First-principles data

At the r2SCAN level, Ba2Mg12Ge7 (P-3) shows an E_g (r2SCAN, no SOC) of 0.34 eV.
At the r2SCAN level, monoclinic Rb2Pb2Se2S (No. 12) shows an E_g (r2SCAN, no SOC) of 1.18 eV.
At the r2SCAN level, monoclinic YBr4 (No. 12) shows an E_g (r2SCAN, no SOC) of 2.36 eV.
According to r2SCAN, rhombohedral ordered LiMg0.5Hg0.5I3 (No. 146) has an E_g (r2SCAN, no SOC) of 2.16 eV.
At the r2SCAN level, RbBiP2S6 (P21) shows an E_g (r2SCAN, no SOC) of 2.63 eV.
According to r2SCAN, orthorhombic La2AuInTe5 (No. 36) has an E_g (r2SCAN, no SOC) of 0.59 eV.
According to r2SCAN, monoclinic Cs2NaVS4 (No. 11) has an E_g (r2SCAN, no SOC) of 1.90 eV.
At the r2SCAN level, RbLi2ScCl6 (R-3) shows an E_g (r2SCAN, no SOC) of 4.55 eV.
At the r2SCAN level, monoclinic Ba2MgUS6 (No. 14) shows an E_g (r2SCAN, no SOC) of 1.04 eV.
At the r2SCAN level, orthorhombic NaLiTe (No. 62) shows an E_g (r2SCAN, no SOC) of 3.16 eV.
At the r2SCAN level, tetragonal ordered LiHf0.5Ti0.5PtGa (No. 115) shows an E_g (r2SCAN, no SOC) of 1.38 eV.
According to r2SCAN, Ba2AuBi (Fm-3m) has an E_g (r2SCAN, no SOC) of 0.72 eV.
According to r2SCAN, triclinic As2OS2 (No. 1) has an E_g (r2SCAN, no SOC) of 1.27 eV.
According to r2SCAN, triclinic C21H14O2Se (No. 1) has an E_g (r2SCAN, no SOC) of 2.40 eV.
According to r2SCAN, monoclinic YScO2Se (No. 11) has an E_g (r2SCAN, no SOC) of 2.70 eV.
According to r2SCAN, monoclinic RbPaOSe2 (No. 11) has an E_g (r2SCAN, no SOC) of 2.26 eV.